DFT results

formula & space group & theory & result & experiment \\
\hline
CaRuB4 & Cmmm & DFT-r2SCAN & net magnetic moment μ 0.00 μ_B/atom & - \\
octalithium stannate & R$\bar{3}$ & r2SCAN+rVV10 & static dielectric constant 10.4 & - \\
thorium dicarbide & I4/mmm & DFT-r2SCAN & ΔH$_f$ -0.36 eV/atom & ThC2 (monoclinic, C2/c): formation enthalpy -122.2 kJ/mol, or -0.4222 eV/atom (298 K) \\
Cs3TlBr4 & Pmm2 & r2SCAN+rVV10 & cell volume per atom 36.6 A^3/atom & - \\